Computed values

Compound  Case  Functional  Remark  Result
a C vacancy with added 4 H near the interface of nitrided SiO2 on the polar faces of 4H-SiC  3.8 Å into the 4H-SiC from interface 1, the Si face, (0001), of 4H-SiC against nitrided SiO2  HSE06  one site in one model; not checked against measurements  binding energy of 4 H relative to free atoms (positive = bound), in charge state +2 before and after 7.79 eV; binding energy of 4 H relative to free atoms (positive = bound), in charge state +1 before and after 7.68 eV; binding energy of 4 H relative to free atoms (positive = bound), in charge state 0 before and after 9.46 eV; binding energy (positive if bound) relative to 4 free H atoms (Fermi level at the VBM of 4H-SiC) 7.79 eV; binding energy (positive if bound) relative to 4 free H atoms (Fermi level at mid-gap of 4H-SiC) 9.45 eV; binding energy (positive if bound) relative to 4 free H atoms (Fermi level at the CBM of 4H-SiC) 8.36 eV
Si vacancy plus 4 H atoms near the interface of Si3N4 on an Si(001) substrate  3.8 Å on the silicon side of interface no. 1  HSE06  one site in one model; the defect moves or rebonds away from this site; includes a wider rearrangement of the stack; the carrier is trapped on other atoms nearby; not checked against measurements  binding energy of 4 H relative to free atoms (positive = bound), in charge state 0 before and after 11.87 eV; energy to remove 4 H atoms to the free-atom limit, Fermi level at the Si midgap 11.87 eV
a Ge vacancy with added 4 H near the interface of pseudomorphic Si0.5Ge0.5 on Si(001)  3.5 Å into the Si0.5Ge0.5 from interface 1  HISS  one site in one model; not checked against measurements  energy to remove 4 H atoms to the free-atom limit, Fermi level at the Si0.5Ge0.5 midgap 11.72 eV; binding energy of 4 H atoms with respect to free atoms, positive for bound, Fermi level at the Si0.5Ge0.5 conduction-band edge 10.92 eV